Simulation summary

We ran optPBE-vdW on the (100) face of barium ytterbium nickel oxide BaYb2NiO5 in Immm (5.5 Å film) (remark: doubtful: the cells may be in different spin or electronic states, so their differences needn't come from the stated change; 4f moments left out) and found that its maximum local spin moment is 1.442 Bohr magnetons.

When S substituting for O (6-fold site) in Ac2O3 in P-3m1 (1 in 27) is calculated with MS1 (remark: doubtful: it includes the strain energy of another functional's geometry), the ΔE_sub is 2.1 eV.

When RbSbS2 in P-1 is calculated with MACE-MPA-0 (machine-learned potential), the shear modulus (VRH average) is 5.56 GPa, the VRH-averaged elastic modulus E is 14.66 GPa, the Poisson's ratio (Hill) is 0.319, the longitudinal acoustic velocity (polycrystalline average) is 2.444 km s⁻¹, the polycrystalline shear wave velocity is 1.260 km s⁻¹ and the elastic-constant Debye temperature T_D is 132.0 K.

We ran HSE06 on the (100) YB2C surface in Pbam (10.0 Å film) and found that its WF is 3.0 eV.

When the titanium zirconium molybdenum selenide Ti2ZrMoSe8 in C2/m is calculated with HSEsol, the maximum local spin moment is 1.771 Bohr magnetons.

We ran PBEsol on Zr substituting for U in UNi2Al3 in Cmmm (1 in 6) and found that its N(E) within ~0.4 eV of E_F is 1.032 states/eV per atom, its degree of spin polarisation around E_F is 9.38 %, its net spin magnetization integrated over the cell is 1.709 Bohr magnetons and its maximum local spin moment is 1.616 Bohr magnetons.

We ran r2SCAN+rVV10 on a sheet of calcium manganese chloride CaMnCl4 in P2/m (2 layers) and found that its avg. NN distance r_NN is 2.575 Å, its vertical height h between the lowest and highest atoms is 8.687 Å and its mean layer spacing is 5.829 Å.

When a sheet of cadmium tin iodide CdSn2I6 in C2/m (2 layers) is calculated with HSE12s, the conduction band minimum below the vacuum level is 3.7 eV.

When the Cu_i^{0} defect in ordered HfS0.2Se1.8 in P3m1 (60-atom cell) is calculated with vdW-DF-cx, the calculated largest E_g near the Fermi energy is 0.310 eV and the calculated HOMO-LUMO gap is 0.000 eV.

We ran HSE06 on the B_S defect (next to 1 Ca and 3 Mo) in Chevrel phase CaMo6S8 (1 in 16) and found that its N(E) within ~0.4 eV of E_F is 0.264 states/eV per atom.

We ran r²SCAN on the (110) surface of ZrNb2Mo in P4/mmm (4.6 Å film) and found that its N(E) within ~0.2 eV of E_F is 1.308 states/eV per atom.

When the Pd-Al compound PdAl5 in I4/mcm is calculated with revTPSS, the N(E) within ~0.4 eV of E_F is 0.274 states/eV per atom.

When Pb substituting for Ga in SrIn6Ga2 in P4/mmm (1 in 8) is calculated with PBEsol (remark: doubtful), the N(E) within ~0.4 eV of E_F is 0.419 states/eV per atom.

When Y6As2Sb3Bi in P-1 is calculated with OFR2, the N(E) within ~0.4 eV of E_F is 0.135 states/eV per atom.

We ran PBEsol on the P_Al defect (site 2 of 2) in strontium aluminum oxide SrAl4O7 in C2/c (1 in 16) and found that its ΔE_sub is 4.5 eV.

We ran AM05 on YSeF in P-6m2 and found that its calculated largest E_g near the Fermi energy is 1.423 eV and its calculated HOMO-LUMO gap is 1.423 eV.